Computed values

BiIn2CoLa (space group P4/mmm) was studied in LDA, where its heat of formation equals -0.4 eV atom⁻¹.
ordered Sr1.5Ca1.5Zn (space group Pmmm) (superlattice period 1 + 1) was studied in GGA-PBEsol, where its heat of formation equals -0.1 eV atom⁻¹.
Within RPA@r2SCAN, ZnPt2Ni (space group P4/mmm) is found to have a heat of formation of -0.4 eV atom⁻¹.
AlNiTcTi (space group F-43m) was studied in HSE06 (remark: doubtful: it includes the strain energy of another functional's geometry), where its heat of formation equals -0.7 eV atom⁻¹.
Within RPA@r2SCAN, GaInZrTa (space group P4mm) is found to have a heat of formation of -0.2 eV atom⁻¹.
Within MACE-MPA-0 (machine-learned potential), SnZrGe2O8 (space group Cmmm) (superlattice period 1 + 1) is found to have a heat of formation of -2.1 eV atom⁻¹.
Within r²SCAN, hexagonal La2O3 is found to have a heat of formation of -3.7 eV atom⁻¹. When it is measured, the formation enthalpy is -428.7 kcal/mol (hexagonal, 298.15 K).
ordered Ga0.5In0.5O (space group R-3m) was studied in RPA@r2SCAN, where its heat of formation equals -1.3 eV atom⁻¹.
Within vdW-DF3-opt1, Hf4ZnSn (space group P4/nmm) (2 + 2 superlattice) is found to have a heat of formation of -0.2 eV atom⁻¹.
In2AuCuPt4 (space group P4/nmm) (superlattice period 2 + 2) was studied in SevenNet-l3i5 (machine-learned potential), where its heat of formation equals -0.4 eV atom⁻¹.
Within GGA-PBEsol, Pt2RhRuFe2 (space group P4mm) (superlattice period 2 + 2) is found to have a heat of formation of 0.0 eV atom⁻¹.
NiCrBaAs2 (space group I-4m2) was studied in r²SCAN (remark: doubtful: it includes the strain energy of another functional's geometry), where its heat of formation equals -0.8 eV atom⁻¹.